Simulation summary

Hf2TaNbTe8 (space group C2/m, monoclinic) by DFT (LDA) => DOS near EF (about ±0.4 eV) 0.541 states/eV per atom
B2 LiMg (space group Pm-3m) by DFT-PBEsol => DOS near EF (about ±0.4 eV) 0.413 states/eV per atom
TaSi3C2Ge2 (space group Pm, monoclinic), substitutional boron impurity at the carbon site (4-fold site), dopant: B, 25% by r²SCAN+SOC => DOS near EF (about ±0.4 eV) 0.242 states/eV per atom
FeGa (space group Pm-3m, cubic), substitutional silicon impurity at the gallium site, substituted fraction x = 1/16 by DFT-r2SCAN => DOS near EF (about ±0.4 eV) 0.881 states/eV per atom, spin polarization ratio near the Fermi energy -65.30 %, total spin magnetic moment of the cell 33.78 μB, highest spin magnetic moment among all atomic sites 2.400 μB
Co2NiSi6 (space group C2/m, monoclinic), substitutional zinc impurity at the nickel site, substituted fraction x = 1/4 by DFT-PBE => DOS near EF (about ±0.4 eV) 0.216 states/eV per atom
CoCuSi4 (space group R-3m, rhombohedral) by vdW-DF-C09 => DOS near EF (about ±0.4 eV) 0.293 states/eV per atom
Ga2Al3 (space group C2/m) by PBE+D4 (remark: doubtful) => DOS near EF (about ±0.4 eV) 0.361 states/eV per atom
TiVSi4 (space group P2/c, monoclinic) by DFT (LDA) => DOS near EF (about ±0.4 eV) 0.392 states/eV per atom
YGa2 (space group P6/mmm, hexagonal), neutral gallium self-interstitial, 24 atoms/cell by DFT-PBEsol => DOS near EF (about ±0.4 eV) 0.350 states/eV per atom
MoSTe (space group P3m1, trigonal), neutral molybdenum on the tellurium site (site 2 of 4), 36 atoms/cell by DFT (LDA) (remark: doubtful) => DOS near EF (about ±0.4 eV) 0.250 states/eV per atom
Cu2Al3 (space group P-3m1, trigonal) by MS2 => DOS near EF (about ±0.4 eV) 0.265 states/eV per atom
SrAg2 (space group Imma, orthorhombic), neutral silver vacancy, 24 atoms/cell by DFT-r2SCAN (remark: doubtful: the average over energy may be far from the value at the Fermi level itself, and can even change the other way) => DOS near EF (about ±0.4 eV) 0.372 states/eV per atom